Formula, Case, Theory, Wiberg bond order between the central Si and the leaving Si, IAO net charge q(Si) of the central atom [e], IAO charge on the leaving Si [e]
"second transition state in the aqueous oxidation of the Si-Si bond of Si(OH)F-Si on an edge of a ten-atom cage cut from silicon and capped with H, as on a (100) face (a cluster model of silicon) by H2O2 with NH3", "3 further explicit waters, etchant at 1 mol/L, its parts already together, multistep oxidation; at this point: Si-O forms, Si-Si breaks, O-O breaks and H transfer", ωB97M-V/SMD//B3LYP-D4, 0.64, 1.30, -0.05